First-principles data

formula; symmetry; system; theory; H adsorption energy (RPA) [eV]
MgTiN2; No. 166; (10-14) face, sites: 1; the study of adsorption in the RPA (on RPBE's orbitals and r²SCAN's structures); 0.05